CuAu-I AlGaAs2, vanadium-on-aluminum substitution, an ordered alloy by HSE06 (remark: this method missed its lab check on levels) -> emission width at 300 K (hole capture at charge -1) 0.24 eV
the gas-phase addition MoO2(acac)2 + HCHO → Mo(HCOO)(acac)2(OH), acac: acetylacetonate by PW6B95-D3(BJ)//ωB97X-D3(BJ) (remark: not checked against measurements) -> transition-state enthalpy at 298 K (relative to the separated reactants, triplet path, step 1 of 2) 213.5 kJ/mol
vitreous HfSiO4, reaction Si-O + CH3OH → Si-OCH3 + H-O of one molecule with one Si-O bond, at one 1.66 Å bond picked as typical, with the attacked Si bonded to 4 O, and the leaving O to 1 Si and 2 Hf at angles of 100° and 101° to the bond by PBE0-D3(BJ) on r²SCAN+rVV10 geometries (remark: not checked against measurements; a learned potential made the glass; other bonds change too; the search is unsure in glasses with a metal) -> energy of the molecule beside the bond before it reacts (relative to the free gas and the empty glass) -0.41 eV
F on O's site in amorphous In-Ga-Zn oxide (In:Ga:Zn = 10:1:1), charge +1, as a fluoride ion, with F bonded to In at 2.15 Å, In at 2.26 Å, In at 2.50 Å by r2SCAN (remark: a learned potential made the glass) -> highest harmonic wavenumber of the defect's atoms, with the host held 375 cm-1, Bader charge of that F -0.79 e
bare Al(111), band of the C-C stretch of CH3 bonded to C (mixed with the wag of CH2 bonded to C and Ru; rock of CH2 bonded to C and Ru; the higher in wavenumber of 2 such; one mode per cell) at the reacting site after the step Ru(dmbd)(CO)3 → Ru(dmbd)(CO)2* + CO* (dmbd = 2,3-dimethylbutadiene), 1.1 nm² cell by r²SCAN+rVV10 (remark: not checked against measurements; the product may have lower forms) -> infrared intensity (per cell, field normal to the surface) 0.1 km/mol
layered hexagonal Al0.75Sc0.25N (layers constrained to be planar) co-doped with 8.33% Ti on the cation sublattice and 8.33% C on the anion sublattice, stress-free, one quasi-random Al32Sc12Ti4C4N44 cell by r²SCAN+rVV10 (remark: not checked against measurements) -> energy relative to the wurtzite phase 87.5 meV per formula unit
cubic yttrium oxide, zirconium-oxygen pair (Zr_{Y}–O_{i}), charge 0, spin 1/2, on the Y site with 6 O at a mean 2.28 Å, about C1 symmetry, nucleus: Zr with 7 O at 2.12 to 2.25 Å, part of the defect, 2.12 Å from the atom with the most spin by HSE06 (remark: this charge is never the stable one; the isotropic part lacks core polarization) -> axial ⁹¹Zr hyperfine coupling b (A∥ = a + 2b) 0.68 MHz
gaseous NC4H8, name: the neutral radical of the pyrrolidino ligand by G0W0@ωB97X-D3(BJ)//ωB97X-D3(BJ) (remark: not checked against measurements) -> binding energy of occupied level 7 (counted from the highest, with levels of like energy grouped) 13.6 eV, binding energy of occupied level 8 (counted from the highest, with levels of like energy grouped) 13.9 eV, binding energy of occupied level 9 (counted from the highest, with levels of like energy grouped) 14.5 eV, binding energy of occupied level 10 (counted from the highest, with levels of like energy grouped) 14.8 eV, binding energy of occupied level 11 (counted from the highest, with levels of like energy grouped) 16.2 eV, binding energy of occupied level 12 (counted from the highest, with levels of like energy grouped) 16.8 eV